restructured clean m-HfO₂(001) after adsorption of 0.9 HCl molecules per nm², A = 1.05 nm² per surface cell by r2SCAN+rVV10 → avg. Bader partial charge prior to modification, surface Hf binding 1 added Cl 2.66 e, mean atoms-in-molecules (AIM) Bader charge after the modification for surface Hf having 1 added Cl in its coordination shell 2.68 e, avg. Hf-O back bond length, surface before modification, intact bonds, surface Hf with 1 added Cl 2.083 Å, mean bond distance from surface Hf carrying 1 added Cl to its back-bonded O neighbors, intact bonds, after modification 2.122 Å
O-substituted monolayer MoS₂ (0.7 S replaced per nm², 2 O per replaced S), A = 1.40 nm² per surface cell by r2SCAN+rVV10 → avg. Bader partial charge prior to modification, surface Mo binding 1 added O 1.33 e, mean atoms-in-molecules (AIM) Bader charge after the modification for surface Mo having 1 added O in its coordination shell 1.46 e, avg. Mo-S back bond length, surface before modification, intact bonds, surface Mo with 1 added O 2.404 Å, mean bond distance from surface Mo carrying 1 added O to its back-bonded S neighbors, intact bonds, after modification 2.403 Å
HBr-adsorbed InP(110) (surface density 6.1 HBr nm⁻², no preadsorbed species), A = 1.47 nm² per surface cell by r2SCAN+rVV10 (remark: a rebuilt layer, which a real surface needn't reach) → ⟨q_Bader⟩ before modification, lifted surface In bonded to 3 added Br 0.87 e, mean net Bader charge after modification, lifted surface In atoms bonded to 3 added Br atoms 1.36 e, mean d(In–P) of intact back bonds before modification (lifted surface In bearing 3 added Br) 2.509 Å, d_avg of uncleaved indium–phosphorus back bonds once the surface is modified (lifted surface In carrying 3 added Br) 2.586 Å
HCl-covered rutile TiO₂(110) (5.2 HCl/nm², initially bare), A = 1.15 nm² per surface cell by r2SCAN+rVV10 (remark: a rebuilt layer, which a real surface needn't reach; sensitive to the slab's thickness) → avg. Bader partial charge prior to modification, surface O binding 1 added H -1.04 e, mean atoms-in-molecules (AIM) Bader charge after the modification for surface O having 1 added H in its coordination shell -1.22 e, avg. O-Ti back bond length, surface before modification, intact bonds, surface O with 1 added H 1.818 Å, mean bond distance from surface O carrying 1 added H to its back-bonded Ti neighbors, intact bonds, after modification 1.977 Å
F-adsorbed Mo(100) (θ = 7.6 F/nm², initially adsorbate-free surface), A = 0.79 nm² per surface cell by r2SCAN+rVV10 (remark: r2SCAN+rVV10's magnetism here may be an artefact) → avg. Bader partial charge prior to modification, surface Mo binding 1 added F -0.10 e, mean atoms-in-molecules (AIM) Bader charge after the modification for surface Mo having 1 added F in its coordination shell 0.32 e, initial mean bond distance to back-bonded Mo neighbors, intact bonds, for surface Mo that takes up 1 added F 2.713 Å, ⟨d(Mo–Mo)⟩ of the intact back bonds after modification for surface Mo bonded to 1 of the added F atoms 2.829 Å
rearranged form of fluorinated β-Ga2O3(010), with terminal F and bridging F, after replacing 4.4 O per nm² by 2 F each, A = 1.37 nm² per surface cell by r2SCAN+rVV10 (remark: a rebuilt layer, which a real surface needn't reach) → avg. Bader partial charge prior to modification, surface Ga binding 1 added F 2.03 e, mean atoms-in-molecules (AIM) Bader charge after the modification for surface Ga having 1 added F in its coordination shell 2.07 e, average intact back-bond distance to F and O prior to modification, for surface Ga subsequently coordinated by 1 added F 1.954 Å, average bond length d_avg of unbroken back bonds to F and O (modified surface, surface Ga bonded to 1 added F) 1.942 Å
initially bare a-InGaZnO₄ with 6.0 HCl adsorbed per nm², A = 1.16 nm² per surface cell by r2SCAN+rVV10 (remark: a rebuilt layer, which a real surface needn't reach; one patch of a glass that a learned potential made) → avg. Bader partial charge prior to modification, surface O binding 1 added H -1.23 e, mean atoms-in-molecules (AIM) Bader charge after the modification for surface O having 1 added H in its coordination shell -1.27 e, mean length of the intact back bonds to Ga, In, Zn before the modification (surface O bonded to 1 H of the added atoms) 1.914 Å, mean length of the intact back bonds to Ga, In, Zn after the modification (surface O bonded to 1 H of the added atoms) 2.001 Å
initially adsorbate-free β-Si₃N₄(0001) surface in a rearranged configuration, with N atoms replaced at an areal density of 2.0 nm⁻², each by 3 F, A = 1.50 nm² per surface cell by r2SCAN+rVV10 (remark: a rebuilt layer, which a real surface needn't reach) → avg. Bader partial charge prior to modification, surface Si binding 1 added F 3.09 e, mean atoms-in-molecules (AIM) Bader charge after the modification for surface Si having 1 added F in its coordination shell 3.26 e, avg. Si-N back bond length, surface before modification, intact bonds, surface Si with 1 added F 1.771 Å, mean bond distance from surface Si carrying 1 added F to its back-bonded N neighbors, intact bonds, after modification 1.724 Å
O/RuAl(110) with 8.0 O atoms nm⁻² adsorbed on the originally clean surface, A = 1.00 nm² per surface cell by r2SCAN+rVV10 (remark: a rebuilt layer, which a real surface needn't reach; r2SCAN+rVV10's magnetism here may be an artefact) → avg. Bader partial charge prior to modification, surface Al binding 2 added O 1.72 e, mean atoms-in-molecules (AIM) Bader charge after the modification for surface Al having 2 added O in its coordination shell 2.10 e, avg. Al-Ru back bond length, surface before modification, intact bonds, surface Al with 2 added O 2.571 Å, mean bond distance from surface Al carrying 2 added O to its back-bonded Ru neighbors, intact bonds, after modification 2.666 Å
fluorinated α-Al₂O₃(0001), with 15.3 bridging F per nm², after replacing 4.4 O per nm² by 2 F each, A = 1.37 nm² per surface cell by r2SCAN+rVV10 (remark: a rebuilt layer, which a real surface needn't reach) → avg. Bader partial charge prior to modification, surface Al binding 1 added F 2.60 e, mean atoms-in-molecules (AIM) Bader charge after the modification for surface Al having 1 added F in its coordination shell 2.61 e, average intact back-bond distance to F and O prior to modification, for surface Al subsequently coordinated by 1 added F 1.911 Å, average bond length d_avg of unbroken back bonds to F and O (modified surface, surface Al bonded to 1 added F) 1.890 Å
Br-adsorbed Al(111) (θ = 7.3 Br/nm², initially adsorbate-free surface), A = 0.83 nm² per surface cell by r2SCAN+rVV10 (remark: a rebuilt layer, which a real surface needn't reach) → avg. Bader partial charge prior to modification, surface Al binding 1 added Br 0.01 e, mean atoms-in-molecules (AIM) Bader charge after the modification for surface Al having 1 added Br in its coordination shell 0.38 e, initial mean bond distance to back-bonded Al neighbors, intact bonds, for surface Al that takes up 1 added Br 2.834 Å, ⟨d(Al–Al)⟩ of the intact back bonds after modification for surface Al bonded to 1 of the added Br atoms 2.845 Å
H/AlN(101̄0) with 8.6 H atoms nm⁻² adsorbed on the originally clean surface, A = 0.93 nm² per surface cell by r2SCAN+rVV10 → avg. Bader partial charge prior to modification, surface Al binding 1 added H 2.43 e, mean atoms-in-molecules (AIM) Bader charge after the modification for surface Al having 1 added H in its coordination shell 2.45 e, avg. Al-N back bond length, surface before modification, intact bonds, surface Al with 1 added H 1.810 Å, mean bond distance from surface Al carrying 1 added H to its back-bonded N neighbors, intact bonds, after modification 1.900 Å
hydroxylated rutile SnO2(110), with 4.7 terminal OH and 4.7 bridging OH per nm², after replacing 7.0 OH per nm² by F, A = 1.29 nm² per surface cell by r2SCAN+rVV10 (remark: sensitive to the slab's thickness) → avg. Bader partial charge prior to modification, surface Sn binding 1 added F 2.61 e, mean atoms-in-molecules (AIM) Bader charge after the modification for surface Sn having 1 added F in its coordination shell 2.65 e, avg. Sn-O back bond length, surface before modification, intact bonds, surface Sn with 1 added F 2.069 Å, mean bond distance from surface Sn carrying 1 added F to its back-bonded O neighbors, intact bonds, after modification 2.065 Å
Br-adsorbed Cu(100) (θ = 7.9 Br/nm², initially adsorbate-free surface), A = 1.01 nm² per surface cell by r2SCAN+rVV10 → avg. Bader partial charge prior to modification, surface Cu binding 2 added Br -0.02 e, mean atoms-in-molecules (AIM) Bader charge after the modification for surface Cu having 2 added Br in its coordination shell 0.21 e, initial mean bond distance to back-bonded Cu neighbors, intact bonds, for surface Cu that takes up 2 added Br 2.499 Å, ⟨d(Cu–Cu)⟩ of the intact back bonds after modification for surface Cu bonded to 2 of the added Br atoms 2.518 Å
F-adsorbed Ir(111) (θ = 1.3 F/nm², initially adsorbate-free surface), A = 0.76 nm² per surface cell by r2SCAN+rVV10 → avg. Bader partial charge prior to modification, surface Ir binding 1 added F -0.07 e, mean atoms-in-molecules (AIM) Bader charge after the modification for surface Ir having 1 added F in its coordination shell 0.34 e, initial mean bond distance to back-bonded Ir neighbors, intact bonds, for surface Ir that takes up 1 added F 2.699 Å, ⟨d(Ir–Ir)⟩ of the intact back bonds after modification for surface Ir bonded to 1 of the added F atoms 2.724 Å
Cl-adsorbed Ag(111) (θ = 3.5 Cl/nm², initially adsorbate-free surface), A = 0.86 nm² per surface cell by r2SCAN+rVV10 → avg. Bader partial charge prior to modification, surface Ag binding 1 added Cl -0.02 e, mean atoms-in-molecules (AIM) Bader charge after the modification for surface Ag having 1 added Cl in its coordination shell 0.14 e, initial mean bond distance to back-bonded Ag neighbors, intact bonds, for surface Ag that takes up 1 added Cl 2.881 Å, ⟨d(Ag–Ag)⟩ of the intact back bonds after modification for surface Ag bonded to 1 of the added Cl atoms 2.885 Å
rearranged configuration of F-bearing a-SiO₂ after HF adsorption at 1.4 molecules/nm², A = 1.45 nm² per surface cell by r2SCAN+rVV10 (remark: a rebuilt layer, which a real surface needn't reach; one patch of a glass that a learned potential made) → avg. Bader partial charge prior to modification, surface O binding 1 added H -1.68 e, mean atoms-in-molecules (AIM) Bader charge after the modification for surface O having 1 added H in its coordination shell -1.45 e, avg. O-Si back bond length, surface before modification, intact bonds, surface O with 1 added H 1.627 Å, mean bond distance from surface O carrying 1 added H to its back-bonded Si neighbors, intact bonds, after modification 1.612 Å
GaN(0001) with 75% of the surface Ga atoms terminated by OH and 25% by H₂O, after adsorption of 7.6 HCl/nm², A = 1.05 nm² per surface cell by r2SCAN+rVV10 (remark: a rebuilt layer, which a real surface needn't reach; the polar slab has an unscreened field; the starting surface has a lower form) → avg. Bader partial charge prior to modification, surface O binding 1 added H -1.26 e, mean atoms-in-molecules (AIM) Bader charge after the modification for surface O having 1 added H in its coordination shell -1.28 e
hydroxylated MgO(111) surface (13.1 bridging OH per nm²) after substitution of 9.8 OH per nm² with Cl, A = 0.92 nm² per surface cell by r2SCAN+rVV10 (remark: a rebuilt layer, which a real surface needn't reach; this coverage is unstable against its neighbours, or a lower structure was missed) → avg. Bader partial charge prior to modification, surface Mg binding 1 added Cl 1.75 e, mean atoms-in-molecules (AIM) Bader charge after the modification for surface Mg having 1 added Cl in its coordination shell 1.74 e, avg. Mg-O back bond length, surface before modification, intact bonds, surface Mg with 1 added Cl 2.077 Å, mean bond distance from surface Mg carrying 1 added Cl to its back-bonded O neighbors, intact bonds, after modification 2.024 Å
hydroxylated bixbyite In2O3(111), with 3.4 bridging OH per nm², after adsorbing 3.4 HF per nm², 1.78 nm² cell by r2SCAN+rVV10 (remark: a rebuilt layer, which a real surface needn't reach) → avg. Bader partial charge prior to modification, surface O binding 1 added H -1.25 e, mean atoms-in-molecules (AIM) Bader charge after the modification for surface O having 1 added H in its coordination shell -1.26 e, avg. O-In back bond length, surface before modification, intact bonds, surface O with 1 added H 2.167 Å, mean bond distance from surface O carrying 1 added H to its back-bonded In neighbors, intact bonds, after modification 2.214 Å
initially bare Pt(111), after adsorbing 15.0 Cl per nm², 0.80 nm² cell by r2SCAN+rVV10 (remark: a rebuilt layer, which a real surface needn't reach; r2SCAN+rVV10's magnetism here may be an artefact) → avg. Bader partial charge prior to modification, surface Pt binding 1 added Cl -0.04 e, mean atoms-in-molecules (AIM) Bader charge after the modification for surface Pt having 1 added Cl in its coordination shell 0.15 e, initial mean bond distance to back-bonded Pt neighbors, intact bonds, for surface Pt that takes up 1 added Cl 2.782 Å, ⟨d(Pt–Pt)⟩ of the intact back bonds after modification for surface Pt bonded to 1 of the added Cl atoms 2.777 Å
initially bare NiAl(110), after adsorbing 8.7 F per nm², 0.92 nm² cell by r2SCAN+rVV10 (remark: a rebuilt layer, which a real surface needn't reach) → ⟨q_Bader⟩ before modification, lifted surface Al bonded to 2 added F 2.00 e, mean net Bader charge after modification, lifted surface Al atoms bonded to 2 added F atoms 2.12 e, mean d(Al–Ni) of intact back bonds before modification (lifted surface Al bearing 2 added F) 2.381 Å, d_avg of uncleaved aluminum–nickel back bonds once the surface is modified (lifted surface Al carrying 2 added F) 2.323 Å
Si(111) with top-site H termination (one H per top Si atom) and 2.6 Br per nm² substituted for H, A = 1.15 nm² per surface cell by r2SCAN+rVV10 → avg. Bader partial charge prior to modification, surface Si binding 1 added Br 0.67 e, mean atoms-in-molecules (AIM) Bader charge after the modification for surface Si having 1 added Br in its coordination shell 0.47 e, initial mean bond distance to back-bonded Si neighbors, intact bonds, for surface Si that takes up 1 added Br 2.346 Å, ⟨d(Si–Si)⟩ of the intact back bonds after modification for surface Si bonded to 1 of the added Br atoms 2.345 Å
a rearranged form of amorphous Ta2O5 with OH, after adsorbing 0.8 HF per nm², 1.27 nm² cell by r2SCAN+rVV10 (remark: one patch of a glass that a learned potential made) → avg. Bader partial charge prior to modification, surface Ta binding 1 added F 2.96 e, mean atoms-in-molecules (AIM) Bader charge after the modification for surface Ta having 1 added F in its coordination shell 3.09 e, avg. Ta-O back bond length, surface before modification, intact bonds, surface Ta with 1 added F 1.958 Å, mean bond distance from surface Ta carrying 1 added F to its back-bonded O neighbors, intact bonds, after modification 2.021 Å
initially bare CoSi2(111), ending in a Si-Co-Si trilayer, after adsorbing 0.9 H per nm², 1.10 nm² cell by r2SCAN+rVV10 → avg. Bader partial charge prior to modification, surface Co binding 1 added H -1.02 e, mean atoms-in-molecules (AIM) Bader charge after the modification for surface Co having 1 added H in its coordination shell -0.83 e, avg. Co-Si back bond length, surface before modification, intact bonds, surface Co with 1 added H 2.287 Å, mean bond distance from surface Co carrying 1 added H to its back-bonded Si neighbors, intact bonds, after modification 2.315 Å
F/TiN(100) with 22.4 F atoms nm⁻² adsorbed on the originally clean surface, A = 0.71 nm² per surface cell by r2SCAN+rVV10 (remark: a rebuilt layer, which a real surface needn't reach; the slab may be too thin) → ⟨q_Bader⟩ before modification, lifted surface Ti bonded to 1 added F 1.78 e, mean net Bader charge after modification, lifted surface Ti atoms bonded to 1 added F atoms 2.12 e, mean d(Ti–N) of intact back bonds before modification (lifted surface Ti bearing 1 added F) 2.123 Å, d_avg of uncleaved titanium–nitrogen back bonds once the surface is modified (lifted surface Ti carrying 1 added F) 2.150 Å
hydroxylated monoclinic ZrO₂ (1̄11) surface with 4.5 bridging OH/nm², after uptake of 4.5 HF/nm², A = 1.33 nm² per surface cell by r2SCAN+rVV10 (remark: a rebuilt layer, which a real surface needn't reach) → avg. Bader partial charge prior to modification, surface O binding 1 added H -1.28 e, mean atoms-in-molecules (AIM) Bader charge after the modification for surface O having 1 added H in its coordination shell -1.28 e, avg. O-Zr back bond length, surface before modification, intact bonds, surface O with 1 added H 2.139 Å, mean bond distance from surface O carrying 1 added H to its back-bonded Zr neighbors, intact bonds, after modification 2.293 Å
hydroxylated bixbyite Y₂O₃(111) (3.1 bridging OH/nm²) after adsorption of 1.0 HF/nm², A = 1.94 nm² per surface cell by r2SCAN+rVV10 → avg. Bader partial charge prior to modification, surface O binding 1 added H -1.46 e, mean atoms-in-molecules (AIM) Bader charge after the modification for surface O having 1 added H in its coordination shell -1.35 e, avg. O-Y back bond length, surface before modification, intact bonds, surface O with 1 added H 2.214 Å, mean bond distance from surface O carrying 1 added H to its back-bonded Y neighbors, intact bonds, after modification 2.483 Å
(101̄0) surface of wurtzite ZnO with 6.0 HF per nm² adsorbed on the bare surface, A = 1.34 nm² per surface cell by r2SCAN+rVV10 (remark: a rebuilt layer, which a real surface needn't reach) → avg. Bader partial charge prior to modification, surface Zn binding 1 added F 1.27 e, mean atoms-in-molecules (AIM) Bader charge after the modification for surface Zn having 1 added F in its coordination shell 1.34 e, avg. Zn-O back bond length, surface before modification, intact bonds, surface Zn with 1 added F 1.946 Å, mean bond distance from surface Zn carrying 1 added F to its back-bonded O neighbors, intact bonds, after modification 1.958 Å
(010) face of orthorhombic NiSi (Pnma, b shortest), initially bare, with chlorine adsorbed at an areal density of 14.2 atoms nm⁻², A = 1.13 nm² per surface cell by r2SCAN+rVV10 (remark: a rebuilt layer, which a real surface needn't reach; the starting surface has a lower form) → ⟨q_Bader⟩ before modification, lifted surface Si bonded to 4 added Cl 0.29 e, mean net Bader charge after modification, lifted surface Si atoms bonded to 4 added Cl atoms 3.01 e